## Mg₅ZnO₆ (P4/mmm, no. 123), external pressure of 6 GPa
PET-MAD-S 1.6 (machine-learned potential) results
V/N: 9.0 Å3/atom

## Sn₂Pb₉Si (P3m1, no. 156)
HSE results
V/N: 38.6 Å3/atom

## AuSeCl (P-1)
optPBE-vdW results
softest optical mode frequency at q = 0 (negative if unstable): 45.87 1/cm

## In₄AuSb₅ (I-4, no. 82), constrained to the In₄GaSb₅ lattice
HSE results
computed electronic band gap: 0.00 eV

## MgRuGe₂O₆ (C2/m, no. 12)
r²SCAN results
formation enthalpy: -1.56 eV/atom

## BaFe2Sb2 (I4/mmm)
PBEsol+DMFT results
remark: not the ground state
long-time d-shell moment in the paramagnet (maximum over sites): 1.757 Bohr magnetons
largest instantaneous d-electron local moment: 2.295 Bohr magnetons
quasiparticle mass enhancement: 3.732

## Fe2P-type Pd₂Ge, [0001]–[11-20] shear strain: +1.8%
GGA-PBEsol results
DOS within ~0.2 eV of EF: 0.242 states/eV per atom
E(ε) − E(0): 1.331 meV atom⁻¹
τ: 1.601 GPa

## SrMgGa₂ (R3m, no. 160)
GGA-PBEsol results
formation enthalpy: -0.25 eV/atom

## LiIn₃Sb₂Te₂ (P-4m2, no. 115)
SevenNet-0 (machine-learned potential) results
formation enthalpy: -0.39 eV/atom

## HfCuAl (P4/nmm)
r²SCAN results
phonon-limited basal-plane resistivity at 300 K: 22.04 μΩ·cm
phonon-limited resistivity along the c axis at 300 K: 57.88 μΩ·cm
electron-phonon mass enhancement parameter λ: 0.419
electron MFP at 300 K: 5.451 nm

## TiNiAl₂ (Cmcm, no. 63)
HSE results
remark: doubtful: it includes the strain energy of another functional's geometry
formation enthalpy: -0.56 eV/atom

## CoPdNi₄ (Cmmm, no. 65), under biaxial strain of +0.75% in the (001) plane
r²SCAN+rVV10 results
magnetization M: 0.89 Bohr magnetons per atom

## Sr₃CaS₃O (Amm2, no. 38)
MS-PBEl results
electron effective mass: 0.58 m_0

## ordered Mo₀.₇₅W₀.₂₅Te₂ (P-6m2, no. 187)
rVV10 results
formation enthalpy: -0.09 eV/atom

## YIrZn (Cmcm)
r²SCAN results
formation enthalpy: -0.74 eV/atom

## BeZn₃SeTeS₂ (Pmm2, no. 25)
GGA-PBEsol results
formation enthalpy: -0.66 eV/atom